DFT results

Si substituting for Al (next to 8 Al, 2 Sc and 2 Ti) in ScTiAl6 [P4/mmm] (1 in 24) was studied in GGA-PBEsol, where its density of electronic states g(E) within roughly 0.4 eV on either side of the Fermi level equals 0.451 states/eV per atom.

Within r²SCAN, a neutral Ga vacancy in Y2ScGaN [P4/mmm, tetragonal] (30-atom cell) is found to have a density of electronic states g(E) within roughly 0.4 eV on either side of the Fermi level of 0.644 states/eV per atom.

Within HSE, a neutral Co vacancy (site 2 of 2) in NbCo3Ni3Al [Amm2] (32-atom cell) is found to have a density of electronic states g(E) within roughly 0.4 eV on either side of the Fermi level of 0.373 states/eV per atom, a DOS spin polarization near EF of -17.20 %, a total spin magnetic moment of the cell of 17.19 μB and a highest spin moment of any atom of 1.818 μB.

NbMoWCrN2 [P4mm, tetragonal] was studied in SCAN+rVV10, where its density of electronic states g(E) within roughly 0.4 eV on either side of the Fermi level equals 0.319 states/eV per atom, its DOS spin polarization near EF equals 4.62 % and its highest spin moment of any atom equals 2.093 μB.